Simulation summary

PBE+D3 gives antiferroelectric orthorhombic PbHfO3 a single-crystal elastic constant C33 of 249 GPa, a single-crystal elastic constant C44 of 71.6 GPa and a single-crystal elastic constant C66 of 81.1 GPa.
r²SCAN+rVV10 gives fcc Pd a single-crystal elastic constant C33 of 250 GPa, a single-crystal elastic constant C44 of 83.2 GPa and a single-crystal elastic constant C66 of 83.2 GPa. As measured, it has a C44 of 72 GPa (single crystal).
rVV10 gives half-Heusler GdPdBi a single-crystal elastic constant C33 of 116 GPa, a single-crystal elastic constant C44 of 32.8 GPa and a single-crystal elastic constant C66 of 32.8 GPa.
rVV10 predicts that monoclinic InTaO4 has a single-crystal elastic constant C33 of 279 GPa, a single-crystal elastic constant C44 of 72.7 GPa and a single-crystal elastic constant C66 of 66.3 GPa.
BLYP predicts that monoclinic Cu2GeS3 (space group Cc) has a single-crystal elastic constant C33 of 109 GPa, a single-crystal elastic constant C44 of 25.7 GPa and a single-crystal elastic constant C66 of 36.1 GPa.
PBEsol gives cubic TlMnCl3 a single-crystal elastic constant C33 of 68.9 GPa, a single-crystal elastic constant C44 of 17.4 GPa and a single-crystal elastic constant C66 of 17.4 GPa.
PBE0 predicts that smithsonite (ZnCO3) has a single-crystal elastic constant C33 of 158 GPa, a single-crystal elastic constant C44 of 41.9 GPa and a single-crystal elastic constant C66 of 70.5 GPa.
revTPSS gives rock-salt PbS a single-crystal elastic constant C33 of 141 GPa, a single-crystal elastic constant C44 of 17.4 GPa and a single-crystal elastic constant C66 of 17.4 GPa. As measured, it has a C44 of 25 GPa (single crystal).